Computed values

Q: What does transition-state theory with Eckart tunneling on PW6B95-D3(BJ)//ωB97X-D3(BJ) give for the gas-phase reaction MoH2Cp2 + Si(NH2)3 → MoHCp2 + SiH(NH2)3 (second reactant: a molecular model of a K centre, which is a threefold Si with an unpaired electron; surface modeled: silicon nitride) (remark: not checked against measurements; overstated, as the saddle lies below the reactants)?
A: The base-10 logarithm of the limiting high-pressure rate constant k∞ in cm³ molecule⁻¹ s⁻¹ at 100 °C is -9.5, the base-10 logarithm of the limiting high-pressure rate constant k∞ in cm³ molecule⁻¹ s⁻¹ at 200 °C is -9.8, the base-10 logarithm of the limiting high-pressure rate constant k∞ in cm³ molecule⁻¹ s⁻¹ at 300 °C is -10.5 and the base-10 logarithm of the limiting high-pressure rate constant k∞ in cm³ molecule⁻¹ s⁻¹ at 400 °C is -11.2.

Task: estimate the transition-state theory with Eckart tunneling on ωB97M-V//ωB97X-D3(BJ) result for the gas-phase abstraction Ni(tmeda)Cl2 + H → Ni(CH3N(CH3)CH2CHN(CH3)CH3)Cl2 + H2 (tmeda: tetramethylethylenediamine) (remark: not checked against measurements; spin-contaminated).
Answer: base-10 logarithm of the limiting high-pressure rate constant k∞ in cm³ molecule⁻¹ s⁻¹ at 100 °C -20.0, base-10 logarithm of the limiting high-pressure rate constant k∞ in cm³ molecule⁻¹ s⁻¹ at 200 °C -17.9, base-10 logarithm of the limiting high-pressure rate constant k∞ in cm³ molecule⁻¹ s⁻¹ at 300 °C -16.5 and base-10 logarithm of the limiting high-pressure rate constant k∞ in cm³ molecule⁻¹ s⁻¹ at 400 °C -15.5

Q: What does transition-state theory with Eckart tunneling on r2SCAN-D4//ωB97X-D3(BJ) give for the gas-phase reaction MoO2Br2 + Si(NH2)(OSiH3)3 → MoO2(NH2)Br + SiBr(OSiH3)3 (second reactant: a molecular model of an amino group on oxide; surface modeled: silicon oxynitride) (remark: not checked against measurements; another of the model's groups binds in the highest saddle, which may lie too low)?
A: The base-10 logarithm of the limiting high-pressure rate constant k∞ in cm³ molecule⁻¹ s⁻¹ at 100 °C is -24.2, the base-10 logarithm of the limiting high-pressure rate constant k∞ in cm³ molecule⁻¹ s⁻¹ at 200 °C is -23.0, the base-10 logarithm of the limiting high-pressure rate constant k∞ in cm³ molecule⁻¹ s⁻¹ at 300 °C is -22.2 and the base-10 logarithm of the limiting high-pressure rate constant k∞ in cm³ molecule⁻¹ s⁻¹ at 400 °C is -21.6.

Task: estimate the transition-state theory with Eckart tunneling on ωB97M-V//ωB97X-D3(BJ) result for the gas-phase protolysis Ir(CH2CHCH2)(CO)3 + CH3OH → Ir(CH3O)(CO)3 + CH3CHCH2 (remark: this method missed its lab check on rates).
Answer: base-10 logarithm of the limiting high-pressure rate constant k∞ in cm³ molecule⁻¹ s⁻¹ at 100 °C -26.4, base-10 logarithm of the limiting high-pressure rate constant k∞ in cm³ molecule⁻¹ s⁻¹ at 200 °C -24.0, base-10 logarithm of the limiting high-pressure rate constant k∞ in cm³ molecule⁻¹ s⁻¹ at 300 °C -22.4 and base-10 logarithm of the limiting high-pressure rate constant k∞ in cm³ molecule⁻¹ s⁻¹ at 400 °C -21.2

Task: estimate the transition-state theory with Eckart tunneling on PW6B95-D3(BJ)//ωB97X-D3(BJ) result for the addition MoO2Br2(g) + NH3(g) → MoO(NH2)(OH)Br2(g) (remark: not checked against measurements; may be far slower at low pressure).
Answer: base-10 logarithm of the limiting high-pressure rate constant k∞ in cm³ molecule⁻¹ s⁻¹ at 100 °C -27.4, base-10 logarithm of the limiting high-pressure rate constant k∞ in cm³ molecule⁻¹ s⁻¹ at 200 °C -24.5, base-10 logarithm of the limiting high-pressure rate constant k∞ in cm³ molecule⁻¹ s⁻¹ at 300 °C -22.6 and base-10 logarithm of the limiting high-pressure rate constant k∞ in cm³ molecule⁻¹ s⁻¹ at 400 °C -21.2

Q: What does transition-state theory with Eckart tunneling on r2SCAN-D4//ωB97X-D3(BJ) give for the gas-phase reaction HN(CH3)2 + cyclo[OSiH2OSiH2] → CH3N(CH3)SiH2OSiH2OH (second reactant: a molecular model of a siloxane ring of two Si; surface modeled: silica) (remark: not checked against measurements; overstated, as the saddle lies below the reactants)?
A: The base-10 logarithm of the limiting high-pressure rate constant k∞ in cm³ molecule⁻¹ s⁻¹ at 100 °C is -14.6, the base-10 logarithm of the limiting high-pressure rate constant k∞ in cm³ molecule⁻¹ s⁻¹ at 200 °C is -14.6, the base-10 logarithm of the limiting high-pressure rate constant k∞ in cm³ molecule⁻¹ s⁻¹ at 300 °C is -14.5 and the base-10 logarithm of the limiting high-pressure rate constant k∞ in cm³ molecule⁻¹ s⁻¹ at 400 °C is -14.4.

Task: estimate the transition-state theory with Eckart tunneling on PBE0-D3(BJ)//ωB97X-D3(BJ) result for the gas-phase reaction HfCpCl3 + Si(NH2)(OSiH3)3 → Hf(NHSi(OSiH3)3)Cl3 + CpH (second reactant: a molecular model of an amino group on oxide; surface modeled: silicon oxynitride) (remark: not checked against measurements; another of the model's groups binds in the highest saddle, which may lie too low).
Answer: base-10 logarithm of the limiting high-pressure rate constant k∞ in cm³ molecule⁻¹ s⁻¹ at 100 °C -28.9, base-10 logarithm of the limiting high-pressure rate constant k∞ in cm³ molecule⁻¹ s⁻¹ at 200 °C -26.7, base-10 logarithm of the limiting high-pressure rate constant k∞ in cm³ molecule⁻¹ s⁻¹ at 300 °C -25.3 and base-10 logarithm of the limiting high-pressure rate constant k∞ in cm³ molecule⁻¹ s⁻¹ at 400 °C -24.2

Q: What does transition-state theory with Eckart tunneling on PBE0-D3(BJ)//ωB97X-D3(BJ) give for the gas-phase reaction Hf(CH3)2Cp2 + HOSiH2OSiH2OH → Hf(OSiH2OSiH2OH)(CH3)2Cp + CpH (second reactant: a molecular model of a pair of neighbouring silanols; surface modeled: silica) (remark: not checked against measurements; a proton relay through the neighboring OH wasn't searched, and can be far lower; another of the model's groups binds in the highest saddle, which may lie too low; part of the path wasn't followed, so the barrier may be higher)?
A: The base-10 logarithm of the limiting high-pressure rate constant k∞ in cm³ molecule⁻¹ s⁻¹ at 100 °C is -22.0, the base-10 logarithm of the limiting high-pressure rate constant k∞ in cm³ molecule⁻¹ s⁻¹ at 200 °C is -21.0, the base-10 logarithm of the limiting high-pressure rate constant k∞ in cm³ molecule⁻¹ s⁻¹ at 300 °C is -20.4 and the base-10 logarithm of the limiting high-pressure rate constant k∞ in cm³ molecule⁻¹ s⁻¹ at 400 °C is -19.8.

Task: estimate the transition-state theory with Eckart tunneling on ωB97M-V//ωB97X-D3(BJ) result for the gas-phase ligand exchange CuCl + AlH(CH3)2 → CuH + Al(CH3)2Cl (remark: not checked against measurements; in ωB97M-V at 300 °C it's limited by collisions, so only an upper bound; overstated, as the saddle lies below the reactants; the pair may be trapped as a complex).
Answer: base-10 logarithm of the limiting high-pressure rate constant k∞ in cm³ molecule⁻¹ s⁻¹ at 100 °C -9.4, base-10 logarithm of the limiting high-pressure rate constant k∞ in cm³ molecule⁻¹ s⁻¹ at 200 °C -9.4, base-10 logarithm of the limiting high-pressure rate constant k∞ in cm³ molecule⁻¹ s⁻¹ at 300 °C -9.3 and base-10 logarithm of the limiting high-pressure rate constant k∞ in cm³ molecule⁻¹ s⁻¹ at 400 °C -9.3

Q: What does transition-state theory with Eckart tunneling on ωB97M-V//ωB97X-D3(BJ) give for the gas-phase protolysis NbI5 + N2H4 → Nb(NH2NH)I4 + HI (remark: this method missed its lab check on rates; overstated, as the saddle lies below the reactants)?
A: The base-10 logarithm of the limiting high-pressure rate constant k∞ in cm³ molecule⁻¹ s⁻¹ at 100 °C is -9.5, the base-10 logarithm of the limiting high-pressure rate constant k∞ in cm³ molecule⁻¹ s⁻¹ at 200 °C is -10.4, the base-10 logarithm of the limiting high-pressure rate constant k∞ in cm³ molecule⁻¹ s⁻¹ at 300 °C is -11.3 and the base-10 logarithm of the limiting high-pressure rate constant k∞ in cm³ molecule⁻¹ s⁻¹ at 400 °C is -11.9.

Q: What does transition-state theory with Eckart tunneling on ωB97M-V//ωB97X-D3(BJ) give for the gas-phase oxidative addition Co(CO)3 + H2O → CoH(OH)(CO)3 (remark: this method missed its lab check on rates; may be far slower at low pressure)?
A: The base-10 logarithm of the limiting high-pressure rate constant k∞ in cm³ molecule⁻¹ s⁻¹ at 100 °C is -26.4, the base-10 logarithm of the limiting high-pressure rate constant k∞ in cm³ molecule⁻¹ s⁻¹ at 200 °C is -23.5, the base-10 logarithm of the limiting high-pressure rate constant k∞ in cm³ molecule⁻¹ s⁻¹ at 300 °C is -21.5 and the base-10 logarithm of the limiting high-pressure rate constant k∞ in cm³ molecule⁻¹ s⁻¹ at 400 °C is -20.1.

Q: What does transition-state theory with Eckart tunneling on ωB97M-V//ωB97X-D3(BJ) give for the addition MoOCl4(g) + H2(g) → MoH(OH)Cl4(g) (remark: not checked against measurements; may be far slower at low pressure)?
A: The base-10 logarithm of the limiting high-pressure rate constant k∞ in cm³ molecule⁻¹ s⁻¹ at 100 °C is -40.7, the base-10 logarithm of the limiting high-pressure rate constant k∞ in cm³ molecule⁻¹ s⁻¹ at 200 °C is -35.1, the base-10 logarithm of the limiting high-pressure rate constant k∞ in cm³ molecule⁻¹ s⁻¹ at 300 °C is -31.2 and the base-10 logarithm of the limiting high-pressure rate constant k∞ in cm³ molecule⁻¹ s⁻¹ at 400 °C is -28.3.

Task: estimate the transition-state theory with Eckart tunneling on ωB97M-V//ωB97X-D3(BJ) result for the gas-phase silylation reaction MoOCl3 + SiH4 → MoO(SiH3)Cl2 + HCl (remark: not checked against measurements).
Answer: base-10 logarithm of the limiting high-pressure rate constant k∞ in cm³ molecule⁻¹ s⁻¹ at 100 °C -29.1, base-10 logarithm of the limiting high-pressure rate constant k∞ in cm³ molecule⁻¹ s⁻¹ at 200 °C -25.8, base-10 logarithm of the limiting high-pressure rate constant k∞ in cm³ molecule⁻¹ s⁻¹ at 300 °C -23.5 and base-10 logarithm of the limiting high-pressure rate constant k∞ in cm³ molecule⁻¹ s⁻¹ at 400 °C -21.9

Q: What does transition-state theory with Eckart tunneling on PBE0-D3(BJ)//ωB97X-D3(BJ) give for the gas-phase reaction Si(CH3)3(NHSi(CH3)3) + B(OH)(OSiH3)2 → Si(CH3)3(OB(OSiH3)2) + Si(CH3)3(NH2) (second reactant: a molecular model of boron's hydroxyl; surface modeled: silica) (remark: not checked against measurements)?
A: The base-10 logarithm of the limiting high-pressure rate constant k∞ in cm³ molecule⁻¹ s⁻¹ at 100 °C is -27.1, the base-10 logarithm of the limiting high-pressure rate constant k∞ in cm³ molecule⁻¹ s⁻¹ at 200 °C is -25.0, the base-10 logarithm of the limiting high-pressure rate constant k∞ in cm³ molecule⁻¹ s⁻¹ at 300 °C is -23.6 and the base-10 logarithm of the limiting high-pressure rate constant k∞ in cm³ molecule⁻¹ s⁻¹ at 400 °C is -22.6.

Task: estimate the transition-state theory with Eckart tunneling on PBE0-D3(BJ)//ωB97X-D3(BJ) (ωB97X-V for some structures) result for the gas-phase silylation reaction MoCl5 + SiH4 → Mo(SiH3)Cl4 + HCl (remark: not checked against measurements).
Answer: base-10 logarithm of the limiting high-pressure rate constant k∞ in cm³ molecule⁻¹ s⁻¹ at 100 °C -23.2, base-10 logarithm of the limiting high-pressure rate constant k∞ in cm³ molecule⁻¹ s⁻¹ at 200 °C -21.1, base-10 logarithm of the limiting high-pressure rate constant k∞ in cm³ molecule⁻¹ s⁻¹ at 300 °C -19.6 and base-10 logarithm of the limiting high-pressure rate constant k∞ in cm³ molecule⁻¹ s⁻¹ at 400 °C -18.6

Q: What does transition-state theory with Eckart tunneling on PBE0-D3(BJ)//ωB97X-D3(BJ) give for the gas-phase reaction WCl5 + cyclo[NHSiH2NHSiH2] → W(cyclo[NSiH2NHSiH2])Cl4 + HCl (second reactant: a molecular model of a silazane ring of two Si; surface modeled: silicon nitride) (remark: not checked against measurements; a structure keeps a stray imaginary mode; overstated, as the saddle lies below the reactants; strong spin-orbit coupling is left out)?
A: The base-10 logarithm of the limiting high-pressure rate constant k∞ in cm³ molecule⁻¹ s⁻¹ at 100 °C is -12.3, the base-10 logarithm of the limiting high-pressure rate constant k∞ in cm³ molecule⁻¹ s⁻¹ at 200 °C is -12.9, the base-10 logarithm of the limiting high-pressure rate constant k∞ in cm³ molecule⁻¹ s⁻¹ at 300 °C is -13.2 and the base-10 logarithm of the limiting high-pressure rate constant k∞ in cm³ molecule⁻¹ s⁻¹ at 400 °C is -13.4.

Task: estimate the transition-state theory with Eckart tunneling on CCSD(T)//ωB97X-D3(BJ) result for the gas-phase silylation reaction SnCl4 + SiH2Cl2 → Sn(SiHCl2)Cl3 + HCl (remark: not checked against measurements; its basis overbinds saddles with such heavy atoms, so the barrier is probably too low).
Answer: base-10 logarithm of the limiting high-pressure rate constant k∞ in cm³ molecule⁻¹ s⁻¹ at 100 °C -44.4, base-10 logarithm of the limiting high-pressure rate constant k∞ in cm³ molecule⁻¹ s⁻¹ at 200 °C -38.1, base-10 logarithm of the limiting high-pressure rate constant k∞ in cm³ molecule⁻¹ s⁻¹ at 300 °C -33.9 and base-10 logarithm of the limiting high-pressure rate constant k∞ in cm³ molecule⁻¹ s⁻¹ at 400 °C -30.9

Task: estimate the transition-state theory with Eckart tunneling on PBE0-D3(BJ)//ωB97X-D3(BJ) result for the gas-phase reaction SiCl(CH3)3 + Si(NH2)(OSiH3)3 → Si(CH3)3(NHSi(OSiH3)3) + HCl (second reactant: a molecular model of an amino group on oxide; surface modeled: silicon oxynitride) (remark: not checked against measurements).
Answer: base-10 logarithm of the limiting high-pressure rate constant k∞ in cm³ molecule⁻¹ s⁻¹ at 100 °C -28.8, base-10 logarithm of the limiting high-pressure rate constant k∞ in cm³ molecule⁻¹ s⁻¹ at 200 °C -26.5, base-10 logarithm of the limiting high-pressure rate constant k∞ in cm³ molecule⁻¹ s⁻¹ at 300 °C -24.9 and base-10 logarithm of the limiting high-pressure rate constant k∞ in cm³ molecule⁻¹ s⁻¹ at 400 °C -23.8

Q: What does transition-state theory with Eckart tunneling on PBE0-D3(BJ)//ωB97X-D3(BJ) give for the vapor-phase ligand metathesis of GeCl4 with SiH2Cl2 giving GeHCl3 and SiHCl3 (remark: not checked against measurements)?
A: The base-10 logarithm of the limiting high-pressure rate constant k∞ in cm³ molecule⁻¹ s⁻¹ at 100 °C is -36.0, the base-10 logarithm of the limiting high-pressure rate constant k∞ in cm³ molecule⁻¹ s⁻¹ at 200 °C is -31.6, the base-10 logarithm of the limiting high-pressure rate constant k∞ in cm³ molecule⁻¹ s⁻¹ at 300 °C is -28.7 and the base-10 logarithm of the limiting high-pressure rate constant k∞ in cm³ molecule⁻¹ s⁻¹ at 400 °C is -26.6.

Q: What does transition-state theory with Eckart tunneling on PBE0-D3(BJ)//ωB97X-D3(BJ) give for the formation of IrH(CH2CHCH2)(NH2)(CO)3 from Ir(CH2CHCH2)(CO)3 and NH3 by gas-phase oxidative addition (remark: the same calculation in ωB97M-V missed its lab check on rates; may be far slower at low pressure)?
A: The base-10 logarithm of the limiting high-pressure rate constant k∞ in cm³ molecule⁻¹ s⁻¹ at 100 °C is -38.5, the base-10 logarithm of the limiting high-pressure rate constant k∞ in cm³ molecule⁻¹ s⁻¹ at 200 °C is -33.1, the base-10 logarithm of the limiting high-pressure rate constant k∞ in cm³ molecule⁻¹ s⁻¹ at 300 °C is -29.6 and the base-10 logarithm of the limiting high-pressure rate constant k∞ in cm³ molecule⁻¹ s⁻¹ at 400 °C is -27.1.

Q: What does transition-state theory with Eckart tunneling on r2SCAN-D4//ωB97X-D3(BJ) give for the gas-phase reaction H2O + Si(CH3)(OSiH3)3 → CH4 + Si(OH)(OSiH3)3 (second reactant: a molecular model of a methyl; surface modeled: a low-k organosilicate) (remark: not checked against measurements)?
A: The base-10 logarithm of the limiting high-pressure rate constant k∞ in cm³ molecule⁻¹ s⁻¹ at 100 °C is -36.3, the base-10 logarithm of the limiting high-pressure rate constant k∞ in cm³ molecule⁻¹ s⁻¹ at 200 °C is -31.7, the base-10 logarithm of the limiting high-pressure rate constant k∞ in cm³ molecule⁻¹ s⁻¹ at 300 °C is -28.6 and the base-10 logarithm of the limiting high-pressure rate constant k∞ in cm³ molecule⁻¹ s⁻¹ at 400 °C is -26.4.

Task: estimate the transition-state theory with Eckart tunneling on r2SCAN-D4//ωB97X-D3(BJ) result for the gas-phase reaction Si(CH3)2(N(CH3)2)2 + cyclo[CH2SiH2CH2SiH2] → Si(CH3)2(N(CH3)2)(CH2SiH2CH2SiH2N(CH3)2) (second reactant: a molecular model of a carbosilane ring of two Si; surface modeled: a low-k organosilicate) (remark: not checked against measurements).
Answer: base-10 logarithm of the limiting high-pressure rate constant k∞ in cm³ molecule⁻¹ s⁻¹ at 100 °C -39.4, base-10 logarithm of the limiting high-pressure rate constant k∞ in cm³ molecule⁻¹ s⁻¹ at 200 °C -34.7, base-10 logarithm of the limiting high-pressure rate constant k∞ in cm³ molecule⁻¹ s⁻¹ at 300 °C -31.6 and base-10 logarithm of the limiting high-pressure rate constant k∞ in cm³ molecule⁻¹ s⁻¹ at 400 °C -29.4

Q: What does transition-state theory with Eckart tunneling on ωB97M-V//ωB97X-D3(BJ) give for the vapor-phase ligand metathesis of TaBr5 with SiCl4 giving TaBr4Cl and SiBrCl3 (remark: not checked against measurements)?
A: The base-10 logarithm of the limiting high-pressure rate constant k∞ in cm³ molecule⁻¹ s⁻¹ at 100 °C is -28.4, the base-10 logarithm of the limiting high-pressure rate constant k∞ in cm³ molecule⁻¹ s⁻¹ at 200 °C is -25.6, the base-10 logarithm of the limiting high-pressure rate constant k∞ in cm³ molecule⁻¹ s⁻¹ at 300 °C is -23.8 and the base-10 logarithm of the limiting high-pressure rate constant k∞ in cm³ molecule⁻¹ s⁻¹ at 400 °C is -22.5.

Q: What does transition-state theory with Eckart tunneling on ωB97M-V//ωB97X-D3(BJ) give for the addition MoOF4(g) + HCl(g) → Mo(OH)ClF4(g) (remark: not checked against measurements; may be far slower at low pressure)?
A: The base-10 logarithm of the limiting high-pressure rate constant k∞ in cm³ molecule⁻¹ s⁻¹ at 100 °C is -29.3, the base-10 logarithm of the limiting high-pressure rate constant k∞ in cm³ molecule⁻¹ s⁻¹ at 200 °C is -25.9, the base-10 logarithm of the limiting high-pressure rate constant k∞ in cm³ molecule⁻¹ s⁻¹ at 300 °C is -23.7 and the base-10 logarithm of the limiting high-pressure rate constant k∞ in cm³ molecule⁻¹ s⁻¹ at 400 °C is -22.0.